Calculated properties

## Ti4O(001) slab (Pmmm), outermost layer Ti2O, subsurface 2 Ti and, on the other side, outermost layer 2 Ti, subsurface 2 Ti and Ti2O2
r2SCAN results
average surface energy of the two slab faces: 2.57 J/m²
mean surface stress (fxx + fyy)/2 (tension positive): 1.0 N/m

## LaAuIn(11-21) slab (P-62m), outermost layer AuIn, subsurface La and, on the other side, outermost layer 2 Au, subsurface 2 La
r2SCAN results
average surface energy of the two slab faces: 0.94 J/m²
mean surface stress (fxx + fyy)/2 (tension positive): 1.2 N/m

## Sr6Pd2Au(10-10) slab (P-31m), outermost layer Sr2Pd, subsurface Sr2Pd and, on the other side, outermost layer Sr2Au, subsurface Sr2Pd
r2SCAN results
average surface energy of the two slab faces: 0.58 J/m²
mean surface stress (fxx + fyy)/2 (tension positive): 0.1 N/m

## AuGa5Te8(11-1) slab (C2), outermost layer 2 Te, subsurface Ga and, on the other side, outermost layer 2 Te, subsurface AuGa
r²SCAN+rVV10 results
average surface energy of the two slab faces: 0.48 J/m²
mean surface stress (fxx + fyy)/2 (tension positive): 0.0 N/m

## Ca4As2S (I-42d), (101) surface, ending in half a plane of As over CaS
r2SCAN results
average surface energy of the two slab faces: 0.91 J/m²
E − E_VBM of occupied surface states: 0.68 eV
energy separation of unfilled surface states below the conduction-band bottom: 1.09 eV
mean surface stress (fxx + fyy)/2 (tension positive): -0.6 N/m

## Ti2PdC(10-11) slab (P6_3/mmc), outermost layer Ti, subsurface C and, on the other side, outermost layer Pd, subsurface Ti and C
r2SCAN results
average surface energy of the two slab faces: 2.06 J/m²
mean surface stress (fxx + fyy)/2 (tension positive): 1.1 N/m

## L21 ScCu2Al(111) slab, outermost layer Cu, subsurface Al and, on the other side, outermost layer Sc, subsurface Cu
r2SCAN results
average surface energy of the two slab faces: 1.68 J/m²
mean surface stress (fxx + fyy)/2 (tension positive): 3.1 N/m

## Ni3VTe2Se2(001) slab (Cmm2), outermost layer a half layer of Ni, subsurface 2 Te and, on the other side, outermost layer a half layer of Ni, subsurface 2 Se
r2SCAN results
average surface energy of the two slab faces: 0.60 J/m²
mean surface stress (fxx + fyy)/2 (tension positive): 0.0 N/m

## Ca2Ir2Ge (C2/c), (001) surface, ending in Ge over Ca and, on the other side, ending in Ca over Ir
r2SCAN results
average surface energy of the two slab faces: 1.33 J/m²
mean surface stress (fxx + fyy)/2 (tension positive): 1.9 N/m

## ErNiSi3 (Cmmm), (001) surface, ending in NiSi2 over ErSi and, on the other side, ending in ErSi over NiSi2
r2SCAN results
average surface energy of the two slab faces: 1.83 J/m²
mean surface stress (fxx + fyy)/2 (tension positive): 1.4 N/m

## manganese distannide (MnSn2) (I4/mcm), (110) surface plane, outermost layer 2 Sn, subsurface Sn and, on the other side, outermost layer Sn, subsurface 2 Mn
r2SCAN results
average surface energy of the two slab faces: 0.68 J/m²
mean surface stress (fxx + fyy)/2 (tension positive): 0.5 N/m

## Pd5SnSi (P4/mmm), (100) surface, ending in Pd3Si over Pd2Sn and, on the other side, ending in Pd2Sn over Pd3Si
r2SCAN results
average surface energy of the two slab faces: 1.55 J/m²
mean surface stress (fxx + fyy)/2 (tension positive): 1.6 N/m

## MnFe4SiB2(001) slab (I4/mcm), outermost layer Si, subsurface 2 Fe and, on the other side, outermost layer 2 Fe, subsurface MnB2
r2SCAN results
average surface energy of the two slab faces: 2.53 J/m²
mean surface stress (fxx + fyy)/2 (tension positive): 2.3 N/m

## InZr4N3(0001) slab (P6_3/mmc), outermost layer In, subsurface Zr and, on the other side, outermost layer Zr, subsurface N, Zr and N
r2SCAN results
average surface energy of the two slab faces: 1.88 J/m²
mean surface stress (fxx + fyy)/2 (tension positive): 1.9 N/m

## C14 Laves phase SmRu2(10-11) slab, outermost layer Ru, subsurface SmRu and, on the other side, outermost layer SmRu, subsurface Sm
r2SCAN results
average surface energy of the two slab faces: 1.92 J/m²
mean surface stress (fxx + fyy)/2 (tension positive): 3.1 N/m

## PrVGe3(10-11) slab (P6_3/mmc), outermost layer Ge, subsurface Pr and, on the other side, outermost layer 2 Ge, subsurface V
r2SCAN results
average surface energy of the two slab faces: 1.25 J/m²
mean surface stress (fxx + fyy)/2 (tension positive): 1.3 N/m